First-principles data

[RPBE//r2SCAN+rVV10] α-quartz SiO2(0001) with a geminal silanol density of 9.7 nm⁻², etch step (*O)Si(OH)3 + H2O(g) + NH3(g) → *OH + NH3(g) + Si(OH)4(g) (H2O breaking the last Si-O back bond, with NH3 as the proton's relay; once the site has reacted with 1 H2O), simulation box with 1.44 nm² in-plane area (remark: not checked against measurements): combined adsorption energy E_ads of both molecules in the pre-reaction complex (negative if favourable) = -0.61 eV
[ωB97M-V/C-PCM//B3LYP-D4 with no outer waters] formation of [Cu(C7H5O2)(H2O)5]⁺ from [Cu(H2O)6]²⁺ and C7H5O2⁻ with release of H2O in aqueous solution, ligand, in any protonation state: benzoate (remark: the same calculation in ωB97M-V/SMD missed its lab check): log10 of the complex formation constant at 25 °C = 14.4
[DD-RSH-CAM] 2H-WSe2 (P63/mmc), Ru on W's site (remark: less sure for a partly filled d or f shell): ε(1+/0) − E_v = 0.49 eV, E_c − ε(1+/0) = 1.02 eV
[transition-state theory on r2SCAN+rVV10] clean (110) surface of tungsten, bis(ethylcyclopentadienyl)ruthenium adsorbed on a full inhibitor layer of aniline (bound by aniline → C6H6N* + ½ H2; 2.0 per nm²), 1.48 nm² of surface per supercell (remark: not checked against measurements; with estimated vibrations): Arrhenius activation energy of molecular desorption at 250 °C = 1.00 eV, log10(A_des / s⁻¹) for molecular desorption at 250 °C = 18.2, lg(k_des/s⁻¹), molecular desorption, T = 150 °C = 6.3, lg(k_des/s⁻¹), molecular desorption, T = 250 °C = 8.6, lg(k_des/s⁻¹), molecular desorption, T = 350 °C = 10.1